Calculations on the TaAs2 (20-1)/orthorhombic BaTiO3 (010) contact with r²SCAN+rVV10 with HSE06 band edges (remark: this method failed a lab check: a barrier's change between two metals on one substrate) yield an electron barrier height of 0.168 eV and a hole barrier height of 3.35 eV.

With r²SCAN+rVV10 with HSE06 band edges, we obtain for the VN (100)/FeP2 (101) contact (remark: this method failed a lab check: a barrier's change between two metals on one substrate) an electron barrier height of 0.969 eV and a hole barrier height of 0.646 eV.

With r²SCAN+rVV10 with HSE06 band edges, we obtain for the NbTe2 (20-1)/CdTe (110) contact (remark: this method failed a lab check: a barrier's change between two metals on one substrate) an electron barrier height of 0.641 eV and a hole barrier height of 0.650 eV.

Calculations on 1L-SnSe2 supported on VS2 with r²SCAN+rVV10 with HSE06 band edges (remark: this method failed a lab check: a barrier's change between two contacts, against spectra) yield an electron barrier height of 0.453 eV and a hole barrier height of 0.982 eV.

With r²SCAN+rVV10 with HSE06 band edges, we obtain for Pnnm CrB4(001) on I-42d AgAlTe2(101) (remark: this method failed a lab check: a barrier's change between two metals on one substrate) an electron barrier height of 1.06 eV and a hole barrier height of 0.902 eV.

With r²SCAN with HSE06 band edges, we obtain for InAs (110) covered by TiSi (remark: this method failed a lab check: a barrier's change between two contacts on one III–V crystal; this method failed a lab check: a barrier's change between two nitrides or other such compounds on Si or Ge) an electron barrier height of -0.381 eV and a hole barrier height of 0.630 eV.

With r²SCAN with hybrid band edges, we obtain for an a-Zr0.6Y0.4O1.8/4H-SiC gate stack (remark: a learned potential made the glass; this method failed a lab check: barrier for electrons) a CBO (Zr0.6Y0.4O1.8 relative to 4H-SiC) of 0.368 eV.

Calculations on the HfRu (110)/BaSrTi2O6 (100) [perovskite (110)] contact with r²SCAN+rVV10 with HSE06 band edges (remark: this method failed a lab check: a barrier's change between two metals on one substrate) yield an electron barrier height of 0.104 eV and a hole barrier height of 3.20 eV.

With r²SCAN+rVV10 with HSE06 band edges, we obtain for C2/c Cu6Sn5(001) on P42/nmc HfO2(001) (remark: this method failed a lab check: a barrier's change between two metals on one substrate) an electron barrier height of 1.32 eV and a hole barrier height of 4.99 eV.

Calculations on 1L-MoS2 supported on TaS2 with r²SCAN+rVV10 with HSE06 band edges (remark: this method failed a lab check: a barrier's change between two contacts, against spectra) yield an electron barrier height of 1.72 eV and a hole barrier height of 0.362 eV.

Calculations on a Bi (0001) coating on LaPO4 (001) (monazite structure) with r²SCAN+rVV10 with HSE06 band edges yield an electron barrier height of 3.36 eV.

Calculations on Pm-3m ZrRu(110) on P21/c CaTiSiO5(100) with r²SCAN+rVV10 with HSE06 band edges (remark: this method failed a lab check: a barrier's change between two metals on one substrate) yield an electron barrier height of 0.398 eV and a hole barrier height of 4.34 eV.

Experiment gives Ag on SiO2 (amorphous) a Schottky barrier for electrons of 4.2 eV (film, metal Fermi level to SiO2 conduction band edge). With r²SCAN+rVV10 with HSE06 band edges, we obtain for the Ag (100)/SiO2 (100) (P43212) contact, lattice match 4 (remark: this method failed a lab check: a barrier's change between two metals on one substrate) an electron barrier height of 4.17 eV and a hole barrier height of 3.42 eV.

With r²SCAN+rVV10 with HSE06 band edges, we obtain for RuAl(110) on LaAlO3(10−10) (rhombohedral perovskite structure) an electron barrier height of 1.99 eV.

Calculations on the TaSi2 (10-10)/RuSb2 (010) contact with r²SCAN+rVV10 with HSE06 band edges (remark: this method failed a lab check: a barrier's change between two metals on one substrate) yield an electron barrier height of -0.0874 eV and a hole barrier height of 0.609 eV.

Calculations on a Sb (0001) coating on SiO2 (0001) (quartz structure) with r²SCAN+rVV10 with HSE06 band edges yield an electron barrier height of 2.27 eV.